Computed values

Cr2HfTiN4 (space group P2/m), [100], [010] shear strain component = +1.2% by TPSS (remark: doubtful) → density of electronic states g(E) within roughly 0.2 eV on either side of the Fermi level 0.244 states/eV per atom, spin polarization near EF -78.20 %, max. atomic spin moment ms 2.336 μ_B
Mg5ZnSe6 (space group R3) by r2SCAN+D4 → calculated direct gap Eg,dir 3.084 eV